Simulation summary

crystal; space group; system; functional; remark; result
wurtzite zinc oxide; -; In substituting for Zn paired with Ag substituting for Zn (In_Zn–Ag_Zn), charge +1, spin 1/2, about C1 symmetry, nucleus: Zn with 4 O at 1.95 to 1.99 Å, 3.05 Å from the atom with the most spin; DD-PBE0 on HSE06 geometries; the sign means little, as η is near 1; quadrupole coupling eQVzz/h of ⁶⁷Zn -7.04 MHz
reaction Cu(iPr-amd)* → Cu(CH3CH(CH2)NC(CH3)NCH(CH3)CH3)* + H* on Al-terminated θ-CuAl2(001) precovered with 0.5 iPr-amd per nm²; -; 1.83 nm² cell, iPr-amd: N,N'-diisopropylacetamidinate; harmonic transition-state theory on r2SCAN+rVV10//rev-vdW-DF2; "the same calculation in rev-vdW-DF2 missed its lab check on clean surfaces' barriers; the surface itself rearranges; may be too fast, as any rise to the separated fragments isn't counted"; "log10 of the forward rate constant in s⁻¹ (200 °C) -2.0; log10 of the forward rate constant in s⁻¹ (300 °C) 0.4; log10 of the forward rate constant in s⁻¹ (400 °C) 2.2; log10 of the reaction probability per collision from the gas (300 °C, if the layer doesn't block it) 0.0"
sublimation 1/2 In2(mmp)2(Me)4(s) → InC7H17O2(g); -; molecular solid, P21/c, 2 f.u. per primitive cell; PBE0-D4//rev-vdW-DF2; the same calculation in rev-vdW-DF2 missed its lab check on differences between like compounds; sublimation enthalpy at 298 K 136.4 kJ/mol
indium zinc oxide (amorphous, 2 In per 1 Zn); -; "Zn atom (bonded to 3 O; to 4 O without the defect; 2.50 Å from the defect) at an O vacancy holding two H (charge +2; as one H on metal and a hydroxyl; the missing O was bonded to 2 In and 2 Zn; nearest metals Zn at 2.2 Å, In at 2.2 Å, Zn at 2.3 Å, In at 2.6 Å and In at 2.9 Å)"; LAK on r2SCAN geometries; "such values missed their lab check; a learned potential made the glass; includes a lasting rearrangement of the glass"; quadrupole coupling C_Q of ⁶⁷Zn 45.7 MHz
cubic Y2O3; Ia-3; Co on Y's site, on the Y site with 6 O neighbours at a mean 2.28 Å, net spin 4 μB at charge 0 and 3 μB at charge -1; HISS; such values missed their lab check; "relaxation energy (charge 0, from the geometry of charge -1) 1.26 eV; Huang Rhys factor (charge 0, from the geometry of charge -1) 23; effective phonon energy (charge 0, along the 0/-1 configuration coordinate) 51 meV; relaxation energy (charge -1, from the geometry of charge 0) 1.32 eV; Huang Rhys factor (charge -1, from the geometry of charge 0) 27; effective phonon energy (charge -1, along the 0/-1 configuration coordinate) 45 meV"
bond cleavage in adsorbed Al(CH2CHCH2)(N(CH3)2) yielding the adsorbates Al(CH2CHCH2) and N(CH3)2 on aluminum-terminated Ni2Al3(10-11); -; -; r2SCAN+rVV10//rev-vdW-DF2; the same calculation in rev-vdW-DF2 missed its lab check; activation barrier from the adsorbed reactant 0.86 eV
indium gallium oxide (amorphous, 2 In per 1 Ga); -; Ga atom (bonded to 4 O at 1.84 to 1.90 Å), non-defective cell, melt-quench realization 6; LAK on r2SCAN geometries; "such values missed their lab check; a learned potential made the glass"; quadrupole coupling C_Q of ⁷¹Ga 22.1 MHz
cubic zinc-blende Al0.75Sc0.25N with 8.33% of the cations substituted by Ca and 8.33% by Ti; -; zero pressure, one Al28Sc12Ti4Ca4N48 SQS; r2SCAN+rVV10; -; "mean Bader charge of Al 2.48 e; mean Bader charge of Sc 1.85 e; mean Bader charge of Ca 1.42 e; mean Bader charge of Ti 2.01 e; mean Bader charge of N -2.19 e"
alpha-gallium nitride; -; native N interstitial paired with Fe substituting for Ga (N_i–Fe_Ga), minimum-energy configuration at every charge state; HSE06; not checked against measurements; "transition level above valence band (0/-1) 2.57 eV; pressure coefficient of the transition level's height above the valence band (0/-1) -3 meV/GPa; pressure coefficient of the transition level's depth below the conduction band (0/-1) 41 meV/GPa"
ZrCl4 adsorbed on bare β-Si3N4(10-10); -; coverage 0.76 per nm², intact; HSE06-D3//r2SCAN+rVV10; "not checked against measurements; the gap nearly closes, so it's sensitive to the cell and method; at best metastable, as a reacted form is lower in r2SCAN+rVV10"; adsorption energy (negative if bound) -1.04 eV
Si–N scission reaction between F⁻ and a water-solvated silicon nitride cluster (Si(NH2)3-NH2); -; associative pathway, 6 additional explicit waters, etchant concentration 1 mol/L; PBE0-D3(BJ)/SMD//B3LYP-D4; "this method missed its lab check; the change with temperature is unreliable; ωB97M-V's Si-N barriers are far below those from measured etch rates"; log10 of the Eyring rate per bond in s⁻¹ (80 °C, 1 mol/L of etchant) 5.0
a shorted capacitor of wurtzite Al0.67Sc0.33N (0001) between Pt(111) electrodes; -; 8 cation planes thick, ordered alloy with zigzag chains of the rarer cation, fcc Pt strained to fit the film, abrupt single-domain model, with W in place of the metal of the electrode's first plane at its top interface, polarized away from the top interface, planes counted from the interface that the polarization points away from; r2SCAN+rVV10; not checked against measurements; "out-of-plane polar cation-anion offset in cation plane 1 0.60 Å; out-of-plane polar cation-anion offset in cation plane 2 0.54 Å; out-of-plane polar cation-anion offset in cation plane 3 0.55 Å; out-of-plane polar cation-anion offset in cation plane 4 0.55 Å; out-of-plane polar cation-anion offset in cation plane 5 0.55 Å; out-of-plane polar cation-anion offset in cation plane 6 0.54 Å"
gaseous Zr(SH)3; -; name: tris(sulfanyl)zirconium; binary-encounter-Bethe (BEB) theory on G0W0 levels//ωB97X-D3(BJ); not checked against measurements; "peak total electron-impact ionization cross section 18.1 Å²; electron energy at the peak of the ionization cross section 60 eV"
a Si dangling bond (backed by three C) with added O near the interface of nitrided SiO2 on the polar faces of 4H-SiC; -; 0.7 Å into the 4H-SiC from interface 1, the Si face, (0001), of 4H-SiC against nitrided SiO2; TASK; "one site in one model; one charge is only metastable; a lower structure may be missing; the passivant also bonds to other atoms; the same calculation in HSE06 missed its lab check"; transition level above valence band of 4H-SiC (0/-1) -0.89 eV
gaseous SeCl3; -; name: selenium trichloride; binary-encounter-Bethe (BEB) theory on G0W0 levels//ωB97X-D3(BJ); not checked against measurements; "total electron-impact ionization cross section at 10 eV 0.0287 Å²; total electron-impact ionization cross section at 12 eV 0.381 Å²; total electron-impact ionization cross section at 15 eV 2.37 Å²; total electron-impact ionization cross section at 20 eV 6.03 Å²; total electron-impact ionization cross section at 30 eV 10.7 Å²; total electron-impact ionization cross section at 50 eV 14.2 Å²"
amorphous InGaZnO_x (In/Ga/Zn molar ratio 2/1/3); -; "O atom (bonded to 2 Ga and 1 Zn; 3.10 Å from the defect) at interstitial H (charge +1; as a hydroxyl; nearest metals Ga at 2.5 Å, In at 2.5 Å, Ga at 2.8 Å, Zn at 2.9 Å and In at 2.9 Å)"; r2SCAN; "such values missed their lab check; a learned potential made the glass"; "quadrupole coupling C_Q of ¹⁷O 5.88 MHz; field-gradient asymmetry η 0.39"
amorphous InGaZnO4 of low density (5.24 g/cm³); -; "O atom (bonded to 2 In and 1 Zn; 3.59 Å from the defect) at an O vacancy with one H 2.6 Å away (charge -1; as H on metal; the missing O was bonded to 2 In and 2 Zn; the metals nearest to the vacant site are In at 1.6 Å, In at 2.0 Å, Zn at 2.2 Å, Zn at 2.3 Å and Ga at 3.4 Å)"; LAK on r2SCAN geometries; "such values missed their lab check; a learned potential made the glass; metals trap two of the electrons, and in HSE06 such forms are almost never as stable as charge +1"; quadrupole coupling C_Q of ¹⁷O 4.25 MHz
reaction Ir(MeCp)(cod)* + O* → Ir(cyclo[CCH2CH2CHCHCH2CH2CH])(MeCp)* + OH* on Ir(100); -; cod: 1,5-cyclooctadiene; harmonic transition-state theory on optB88-vdW//rev-vdW-DF2; "the same calculation in rev-vdW-DF2 missed its lab check on barriers; an adsorbate's ring lies on the surface, and has nearly left its metal; a lower path, on which other bonds change too, may exist"; log10 of the backward rate constant in s⁻¹ (300 °C, per site at unit coverages) -18.4
elementary step Al(CH3)2Cl* + * → Al(CH3)2* + Cl* on Rh(100); -; -; harmonic transition-state theory on r2SCAN+rVV10//rev-vdW-DF2; "the same calculation in rev-vdW-DF2 missed its lab check on barriers; it probably has a faster way to split"; "log10 of the forward rate constant in s⁻¹ (200 °C) 10.6; log10 of the forward rate constant in s⁻¹ (300 °C) 11.0; log10 of the forward rate constant in s⁻¹ (400 °C) 11.3; log10 of the backward rate constant in s⁻¹ (300 °C, per site at unit coverages) 7.7; log10 of the reaction probability per collision from the gas (300 °C) 0.0"
polar o-Hf0.5Zr0.5O2 with 6.25% of the cations replaced by Mg and 3.12% of the O sites left vacant as compensation; -; (111) layer under equibiaxial strain of 0%, one Hf15Zr15Mg2O62 special quasi-random cell, domain-wall-free switching through Pbcm with oxygen displaced across the cation layers; LDA; "the same calculation in r2SCAN+rVV10 missed its lab check; real films switch at far lower fields"; "intrinsic coercive field from the path's steepest slope (forward) 20.5 MV/cm; intrinsic coercive field from the path's steepest slope (backward) 16.4 MV/cm"
tetragonal Al3 Ru2; #139; vacant Ru site paired with a C interstitial (Vac_Ru–C_i); RPBE + defect scattering theory; "not checked against measurements; only metastable, as the same atoms are lower as a pair"; residual resistivity in the dilute limit (averaged over directions) 70.9 μΩ cm per at.%
ZnF2(110); -; ligand transfer F* + AlCl2(CH3) → Cl* + AlFCl(CH3), which hands Cl to a top Zn atom (originally bonded to 5 F), 1.65 nm² cell; r2SCAN+rVV10; -; length of the new Cl-Zn bond in the product 2.53 Å
zincblende zinc selenide; #216; Ge substituting for Zn (Ge_Zn), total spin moment of 0 μB in the +2 charge state and 1 μB in the +1 charge state; DD-r2SCAN; -; "transition level above valence band (+2/+1) 1.24 eV; transition level below conduction band (+2/+1) 1.57 eV"
the aqueous equilibrium [Te(C4H3O6)(OH)4]⁻ ⇌ [Te(C4H2O6)(OH)4]²⁻ + H⁺; -; ligand, in any protonation state: L-tartrate; ωB97M-V/SMD//B3LYP-D4 with no outer waters and a literature proton hydration energy; "this method missed its lab check; the method's mean absolute error on like measurements is 4.1 log units"; "pKa at 25 °C 1.3; standard Gibbs energy of reaction at 25 °C 7.5 kJ/mol"
anatase-phase TiO2 in which 1 Y and 1 P replace Ti atoms in a cell of 16 formula units; -; lowest-energy arrangement found, stress-free, space group Pm, axes of the ideal anatase cell with a ≤ b, single domain at 0 K, clamped strain; LDA; "the same calculation in r2SCAN+rVV10 missed its lab check; the cell is polar, so this may be a frozen ferroelectric's response"; "permittivity between fields of ±1 MV/cm (along a) 53.6; polarization induced by 1 MV/cm (along a) 4.66 μC/cm²; energy density stored at 1 MV/cm (along a) 2.22 J/cm³"
Cu/Pd(100), single adatom at a close-packed step; -; -; r2SCAN+rVV10; "this method missed its lab check on barriers; the slab's magnetism may be an artefact"; "hopping barrier on the upper terrace 0.747 eV; hopping barrier along the step's foot 0.526 eV; barrier for descending the step by a hop, from its upper edge 1.006 eV; Ehrlich-Schwoebel barrier by a hop (descent saddle less terrace saddle) 0.319 eV; barrier for descending the step by exchange, from its upper edge 0.744 eV; Ehrlich-Schwoebel barrier by exchange (descent saddle less terrace saddle) 0.058 eV"
Al-doped wurtzite Zn0.67Mg0.33O with Al on 12.5% of cation sites and charge-compensating vacancies on 6.25% of cation sites; -; zero stress, single Zn23Mg16Al6O48 SQS, homogeneous polarization switching via the nonpolar h-BN-like phase; LDA; -; spontaneous polarization (half the charge switched along c) 82.1 μC/cm²
AlN (10-10) surface, otherwise clean; -; "reaction H2O(g) + Cl* → OH* + HCl(g) (exchange with a surface group; the molecule's H atom bonds to the surface group's Cl atom, and the rest of the molecule stays on the surface) at a surface Al atom, adjacent N-H group, surface supercell of 1.23 nm²"; HSE06-D3(BJ)//r2SCAN+rVV10; "not checked against measurements; a barrierless path may exist; the saddle may be that of another motion"; "activation barrier (from the adsorbed state) 0.33 eV; transition-state energy (relative to the separated reactants) 0.38 eV; reverse barrier (from the adsorbed products) 0.41 eV; overall barrier (largest rise from any state to a later one, desorption included) 0.83 eV"
rutile SnO2; P42/mnm; Hf migration by the vacancy mechanism, path: the lowest for long-range travel along one line, on Sn's site, paired with a vacancy of Sn, charge -4; HSE06; "depends on the cell's size; not checked against measurements"; "lowest principal value of the saddle's elastic dipole less the ground state's orientation average (positive if it expands the crystal) -10.2 eV; middle principal value of the saddle's elastic dipole less the ground state's orientation average (positive if it expands the crystal) -1.6 eV; highest principal value of the saddle's elastic dipole less the ground state's orientation average (positive if it expands the crystal) 16.7 eV"
clean MgO(100) surface; -; etch step SF4(g) → F (on 1 Mg) + SF3 (on 2 Mg and 1 O), with the surface's Mg-O parted (SF4 breaking its S-F bond), periodic slab with a lateral area of 1.41 nm²; r2SCAN+rVV10; "the adsorbed state is a chemically bound adduct; the path starts from an adduct"; zero-point correction to the adsorption energy before reaction 0.01 eV
cubic ordered Ga0.25Al0.75P; #215; As interstitial (As_i), ordered alloy, under the most favorable growth conditions for the defect, Δμ_As = 0 eV relative to the elemental phase; r2SCAN with HSE06 band edges; "a lower state may be missing; the defect may not keep this charge in a larger cell; an unsure finite-size correction; not checked against measurements"; formation energy with Fermi level at valence band top (charge +5) 2.61 eV
ZnTe (F-43m) at a substitutional In doping level of 2.8×10²⁰ cm⁻³ (Zn-site dopant fraction x = 1.56%); -; periodic doping, neutral charge state, lattice vectors held at pristine r2SCAN+rVV10 values, SOC off; LAK on r2SCAN geometries; not checked against measurements; "calculated mean energy of the majority-spin In s level in the gap (above the valence band edge) 1.79 eV; calculated bottom of the majority-spin In s level in the gap (above the valence band edge) 1.58 eV; calculated top of the majority-spin In s level in the gap (above the valence band edge) 1.85 eV; filling of the majority-spin In s level in the gap 100 %; share on In of the majority-spin In s level in the gap 32 %"